Computed values

As measured, undoped WO3 (P21/c) has a band gap of 2.8 eV (approximate).
Task: estimate the HSE result for tungsten-site titanium in α-WO3 in P4/nmm, No. 129 (x_Ti = 12.5%) (remark: doubtful: the run may have ended in a false, metastable or unconverged electronic or spin state).
Answer: computed widest gap near the Fermi level 2.102 eV and computed gap between filled and empty levels 0.000 eV